a-InZnO (In:Zn = 2:1), O atom (bonded to 1 In and 3 Zn; 2.98 Å from the defect) at an O vacancy holding one H (charge -1; as H on metal; the missing O was bonded to 2 In and 1 Zn; nearest metals In at 1.4 Å, In at 2.0 Å, Zn at 3.1 Å, Zn at 3.2 Å and In at 3.7 Å) | r²SCAN (remark: such values missed their lab check; a learned potential made the glass; metals trap two of the electrons, and in HSE06 such forms are almost never as stable as charge +1; includes a lasting rearrangement of the glass) | electric quadrupole coupling constant C_Q of the O-17 nucleus -3.25 MHz | EFG asymmetry parameter η 0.47
amorphous In-Ga-Zn-O (In:Ga:Zn = 10:1:1), O atom (bonded to 4 In; 3.57 Å from the defect) at an O vacancy (charge +2; the missing O was bonded to 4 In; nearest metals In at 2.2 Å, In at 2.4 Å, In at 2.7 Å, In at 2.8 Å and In at 3.5 Å) | HSE06 on r2SCAN geometries (remark: such values missed their lab check; a learned potential made the glass) | electric quadrupole coupling constant C_Q of the O-17 nucleus -1.13 MHz
amorphous In-Ga-Zn-O (In:Ga:Zn = 3:2:1), O atom (bonded to 2 Ga and 1 Zn; 2.99 Å from the defect) at an O vacancy with one H 2.9 Å away (charge -1; as H on metal; the missing O was bonded to 1 In, 1 Ga and 2 Zn; the metals nearest to the vacant site are Ga at 1.7 Å, In at 1.9 Å, Zn at 2.2 Å, Zn at 2.3 Å and In at 3.6 Å) | LAK on r2SCAN geometries (remark: such values missed their lab check; a learned potential made the glass; it may ionize in a larger cell; metals trap two of the electrons, and in HSE06 such forms are almost never as stable as charge +1) | electric quadrupole coupling constant C_Q of the O-17 nucleus 5.81 MHz
a-InGaO (In:Ga = 1:5), O atom (of a hydroxyl; neighbours Ga at 1.99 Å (which has 5 O), Ga at 1.99 Å (4 O), Ga at 2.03 Å (5 O); H at 0.998 Å; 1.0 Å from the defect) at an O vacancy with two H 4.2 and 7.2 Å away (charge +2; as one H on metal and a hydroxyl; the missing O was bonded to 3 Ga; the metals nearest to the vacant site are Ga at 1.9 Å, Ga at 2.2 Å, Ga at 2.3 Å, Ga at 3.0 Å and Ga at 3.0 Å) | r²SCAN (remark: such values missed their lab check; a learned potential made the glass) | electric quadrupole coupling constant C_Q of the O-17 nucleus -4.08 MHz | EFG asymmetry parameter η 0.52
amorphous In-Ga-Zn-O (In:Ga:Zn = 1:1:2), O atom (bonded to 1 In, 1 Ga and 2 Zn; 2.93 Å from the defect) at interstitial H (charge +1; as a hydroxyl; nearest metals Zn at 2.4 Å, In at 2.6 Å, In at 2.7 Å, Zn at 2.9 Å and Zn at 3.0 Å) | r²SCAN (remark: such values missed their lab check; a learned potential made the glass) | electric quadrupole coupling constant C_Q of the O-17 nucleus 4.58 MHz | EFG asymmetry parameter η 0.34
amorphous In-Ga-Zn-O (In:Ga:Zn = 3:1:1), O atom (of a hydroxyl; neighbours Zn at 2.01 Å (which has 4 O), Zn at 2.13 Å (4 O), In at 2.28 Å (5 O); H at 1.031 Å; 1.03 Å from the defect) at interstitial H (charge -1; as a hydroxyl; nearest metals Zn at 2.3 Å, In at 2.5 Å, Zn at 2.5 Å, In at 2.7 Å and In at 3.0 Å) | LAK on r2SCAN geometries (remark: such values missed their lab check; a learned potential made the glass; metals trap two of the electrons, and in HSE06 such forms are almost never as stable as charge +1) | electric quadrupole coupling constant C_Q of the O-17 nucleus -2.98 MHz | EFG asymmetry parameter η 0.60
amorphous In-Ga-Zn-O (In:Ga:Zn = 2:1:3), O atom (bonded to 1 In, 1 Ga and 1 Zn; 3.98 Å from the defect) at two interstitial H from a split H2 (charge 0; as one H on metal and a hydroxyl; the metals nearest to either H are Zn at 1.7 Å, Zn at 1.8 Å, Zn at 2.2 Å, In at 2.6 Å and In at 2.8 Å) | r²SCAN (remark: such values missed their lab check; a learned potential made the glass; the sign means little, as η is near 1) | electric quadrupole coupling constant C_Q of the O-17 nucleus -4.19 MHz | EFG asymmetry parameter η 0.96
amorphous In-Ga-Zn-O (In:Ga:Zn = 1:3:2), O atom (of a hydroxyl; neighbours Zn at 1.95 Å (which has 5 O), In at 2.10 Å (6 O); H at 0.983 Å; 0.98 Å from the defect) at interstitial H (charge +1; as a hydroxyl; nearest metals Zn at 2.3 Å, In at 2.6 Å, Ga at 2.8 Å, Zn at 2.9 Å and Ga at 2.9 Å) | r²SCAN (remark: such values missed their lab check; a learned potential made the glass; includes a lasting rearrangement of the glass; the sign means little, as η is near 1) | electric quadrupole coupling constant C_Q of the O-17 nucleus 6.02 MHz | EFG asymmetry parameter η 0.83
a-GaZnO (Ga:Zn = 1:5), O atom (bonded to 4 Zn; 2.80 Å from the defect) at an O vacancy with one H 2.4 Å away (charge -1; as H on metal; the missing O was bonded to 4 Zn; the metals nearest to the vacant site are Zn at 1.6 Å, Zn at 1.6 Å, Zn at 1.8 Å, Zn at 2.3 Å and Zn at 3.2 Å) | LAK on r2SCAN geometries (remark: such values missed their lab check; a learned potential made the glass; the structure isn't a minimum in HSE06; it may ionize in a larger cell; metals trap two of the electrons, and in HSE06 such forms are almost never as stable as charge +1) | electric quadrupole coupling constant C_Q of the O-17 nucleus -2.21 MHz
a-GaZnO (Ga:Zn = 1:1), O atom (bonded to 1 Ga and 3 Zn; 3.60 Å from the defect) at interstitial H (charge -1; as a hydroxyl; nearest metals Zn at 2.2 Å, Ga at 2.5 Å, Zn at 2.5 Å, Zn at 2.7 Å and Ga at 3.0 Å) | LAK on r2SCAN geometries (remark: such values missed their lab check; a learned potential made the glass; metals trap two of the electrons) | electric quadrupole coupling constant C_Q of the O-17 nucleus 4.02 MHz
amorphous In-Ga oxide (In:Ga = 3:1), O atom (bonded to 2 In and 1 Ga; 3.47 Å from the defect) at an O vacancy (charge 0; the missing O was bonded to 3 In; nearest metals In at 1.6 Å, In at 1.8 Å, In at 2.3 Å, Ga at 3.6 Å and In at 3.8 Å) | HSE06 on r2SCAN geometries (remark: such values missed their lab check; a learned potential made the glass) | electric quadrupole coupling constant C_Q of the O-17 nucleus 4.28 MHz
amorphous In-Ga-Zn-O (In:Ga:Zn = 1:1:4), O atom (bonded to 1 In and 3 Zn at 1.96 to 2.19 Å), defect-free, melt-quenched sample 5 | r²SCAN (remark: such values missed their lab check; a learned potential made the glass) | electric quadrupole coupling constant C_Q of the O-17 nucleus -1.95 MHz | EFG asymmetry parameter η 0.83
amorphous In-Zn oxide (In:Zn = 1:5), O atom (bonded to 2 In and 2 Zn; 3.15 Å from the defect) at interstitial H (charge -1; as H on metal; nearest metals Zn at 1.6 Å, In at 1.9 Å, Zn at 2.2 Å, Zn at 3.1 Å and In at 3.2 Å) | LAK on r2SCAN geometries (remark: such values missed their lab check; a learned potential made the glass; usually not the lowest form at this charge; includes a lasting rearrangement of the glass) | electric quadrupole coupling constant C_Q of the O-17 nucleus -3.14 MHz
a-GaZnO (Ga:Zn = 5:1), O atom (bonded to 3 Ga; 2.79 Å from the defect) at interstitial H (charge -1; as a hydroxyl; nearest metals Zn at 2.2 Å, Ga at 2.6 Å, Ga at 2.7 Å, Ga at 2.8 Å and Ga at 2.9 Å) | r²SCAN (remark: such values missed their lab check; a learned potential made the glass; metals trap two of the electrons; includes a lasting rearrangement of the glass) | electric quadrupole coupling constant C_Q of the O-17 nucleus 4.68 MHz | EFG asymmetry parameter η 0.27
a-InGaO (In:Ga = 2:1), O atom (bonded to 2 In and 1 Ga; 3.77 Å from the defect) at interstitial H (charge -1; as H on metal; nearest metals In at 1.8 Å, Ga at 2.5 Å, Ga at 2.8 Å, Ga at 2.9 Å and Ga at 3.0 Å) | LAK on r2SCAN geometries (remark: such values missed their lab check; a learned potential made the glass; usually not the lowest form at this charge; includes a lasting rearrangement of the glass) | electric quadrupole coupling constant C_Q of the O-17 nucleus 3.56 MHz
a-InZnO (In:Zn = 5:1), O atom (bonded to 4 In at 2.13 to 2.37 Å), defect-free, melt-quenched sample 7 | HSE06 on r2SCAN geometries (remark: such values missed their lab check; a learned potential made the glass) | electric quadrupole coupling constant C_Q of the O-17 nucleus 2.11 MHz
amorphous In-Ga-Zn oxide (In:Ga:Zn = 1:4:1), O atom (bonded to 2 Ga and 1 Zn at 1.86 to 1.91 Å), defect-free, quenched sample 7 | HSE06 on r2SCAN geometries (remark: such values missed their lab check; a learned potential made the glass) | electric quadrupole coupling constant C_Q of the O-17 nucleus 5.96 MHz
a-InGaO (In:Ga = 1:1), O atom (bonded to 2 In and 1 Ga; 3.62 Å from the defect) at an O vacancy holding one H (charge -1; as H on metal; the missing O was bonded to 2 In and 1 Ga; nearest metals Ga at 1.5 Å, In at 1.8 Å, In at 2.3 Å, Ga at 3.0 Å and Ga at 3.3 Å) | LAK on r2SCAN geometries (remark: such values missed their lab check; a learned potential made the glass; it may ionize in a larger cell; metals trap two of the electrons, and in HSE06 such forms are almost never as stable as charge +1) | electric quadrupole coupling constant C_Q of the O-17 nucleus 3.78 MHz
amorphous Ga-Zn oxide (Ga:Zn = 2:1), O atom (neighbours Ga at 1.83 Å (which has 3 O), Ga at 1.98 Å (5 O), Ga at 2.07 Å (5 O); 2.87 Å from the defect) at an O vacancy (charge 0; the missing O was bonded to 2 Ga and 1 Zn; nearest metals Ga at 1.5 Å, Ga at 1.6 Å, Zn at 1.6 Å, Zn at 3.7 Å and Ga at 3.8 Å) | HSE06 on r2SCAN geometries (remark: such values missed their lab check; a learned potential made the glass) | electric quadrupole coupling constant C_Q of the O-17 nucleus 3.71 MHz | EFG asymmetry parameter η 0.56
a-GaZnO (Ga:Zn = 1:2), O atom (bonded to 1 Ga and 2 Zn at 1.83 to 1.96 Å) (the lower in coupling of 2 such), defect-free, melt-quenched sample 7 | r²SCAN (remark: such values missed their lab check; a learned potential made the glass; the sign means little, as η is near 1) | electric quadrupole coupling constant C_Q of the O-17 nucleus -3.75 MHz | EFG asymmetry parameter η 0.96
a-InGaO (In:Ga = 1:2), O atom (bonded to 2 In and 1 Ga at 1.89 to 2.15 Å), defect-free, melt-quenched sample 8 | HSE06 on r2SCAN geometries (remark: such values missed their lab check; a learned potential made the glass) | electric quadrupole coupling constant C_Q of the O-17 nucleus 5.18 MHz
non-crystalline InGaZnO4 formed by cooling at 3 kelvin per picosecond, O atom (bonded to 1 In and 3 Zn; 2.57 Å from the defect) at an O vacancy (charge +2; the missing O was bonded to 2 In, 1 Ga and 1 Zn; nearest metals Zn at 2.3 Å, Ga at 2.3 Å, In at 2.4 Å, In at 2.4 Å and Zn at 3.7 Å) | HSE06 on r2SCAN geometries (remark: such values missed their lab check; a learned potential made the glass) | electric quadrupole coupling constant C_Q of the O-17 nucleus 3.65 MHz
amorphous In-Ga-Zn-O (In:Ga:Zn = 2:3:1), O atom (bonded to 1 In, 1 Ga and 1 Zn; 2.85 Å from the defect) at an O vacancy (charge +2; the missing O was bonded to 2 Ga and 1 Zn; nearest metals Zn at 2.2 Å, In at 2.5 Å, Ga at 2.7 Å, Ga at 3.0 Å and Zn at 3.2 Å) | r²SCAN (remark: such values missed their lab check; a learned potential made the glass) | electric quadrupole coupling constant C_Q of the O-17 nucleus 6.16 MHz | EFG asymmetry parameter η 0.65
amorphous In-Zn oxide (In:Zn = 1:2), O atom (bonded to 2 In and 2 Zn; 3.05 Å from the defect) at an O vacancy holding one H (charge -1; as H on metal; the missing O was bonded to 2 In and 2 Zn; nearest metals In at 1.9 Å, Zn at 2.1 Å, Zn at 2.1 Å, In at 2.2 Å and Zn at 3.5 Å) | HSE06 on r2SCAN geometries (remark: such values missed their lab check; a learned potential made the glass; it may ionize in a larger cell; metals trap two of the electrons, and in HSE06 such forms are almost never as stable as charge +1) | electric quadrupole coupling constant C_Q of the O-17 nucleus -2.23 MHz
amorphous In-Ga-Zn-O (In:Ga:Zn = 2:1:2), O atom (bonded to 1 In, 1 Ga and 2 Zn at 1.94 to 2.15 Å), defect-free, melt-quenched sample 7 | r²SCAN (remark: such values missed their lab check; a learned potential made the glass) | electric quadrupole coupling constant C_Q of the O-17 nucleus 3.25 MHz | EFG asymmetry parameter η 0.46
amorphous In-Ga-Zn oxide (In:Ga:Zn = 1:3:6), O atom (bonded to 4 Zn; 3.37 Å from the defect) at interstitial H (charge +1; as a hydroxyl; nearest metals Ga at 2.4 Å, Zn at 2.6 Å, Zn at 2.6 Å, Ga at 2.8 Å and Zn at 3.1 Å) | HSE06 on r2SCAN geometries (remark: such values missed their lab check; a learned potential made the glass) | electric quadrupole coupling constant C_Q of the O-17 nucleus 2.28 MHz
amorphous form of Ga2O3, O atom (bonded to 3 Ga at 1.86 to 2.13 Å), defect-free, melt-quenched sample 7 | HSE06 on r2SCAN geometries (remark: such values missed their lab check; a learned potential made the glass) | electric quadrupole coupling constant C_Q of the O-17 nucleus 5.14 MHz
amorphous In-Zn oxide (In:Zn = 1:3), O atom (bonded to 1 In and 3 Zn; 3.37 Å from the defect) at an O vacancy (charge +2; the missing O was bonded to 2 In and 1 Zn; nearest metals In at 2.4 Å, In at 2.4 Å, Zn at 2.7 Å, Zn at 3.0 Å and Zn at 3.4 Å) | r²SCAN (remark: such values missed their lab check; a learned potential made the glass) | electric quadrupole coupling constant C_Q of the O-17 nucleus 3.31 MHz | EFG asymmetry parameter η 0.40
amorphous In-Ga-Zn-O (In:Ga:Zn = 1:2:1), O atom (bonded to 1 In and 2 Ga at 1.86 to 2.18 Å), defect-free, melt-quenched sample 5 | r²SCAN (remark: such values missed their lab check; a learned potential made the glass) | electric quadrupole coupling constant C_Q of the O-17 nucleus 5.55 MHz | EFG asymmetry parameter η 0.25